Calculated properties

Crystal	Symmetry	System	Functional	Result
Zr4NiP	P4/mcc	-	LDA	DOS near E<sub>F</sub> (about ±0.4 eV) 0.965 states/eV per atom
MnPdAl<sub>2</sub>	P4/mmm	(110) facet, 6.0 Å film	PBEsol	DOS near E<sub>F</sub> (about ±0.2 eV) 0.781 states/eV per atom; spin polarization ratio near the Fermi energy -16.76 %; maximum spin magnetic moment on a single atom 2.935 μ_B
ordered Hf<sub>0.5</sub>Zr<sub>0.5</sub>Ge	R-3m	neutral vacant hafnium site (Va<sub>Hf</sub>), 52-atom cell	SCAN+rVV10	DOS near E<sub>F</sub> (about ±0.4 eV) 0.312 states/eV per atom
Ta5Nb3C8	R-3m	-	PET-OMat-S (machine-learned potential)	formation energy per atom -0.60 eV/atom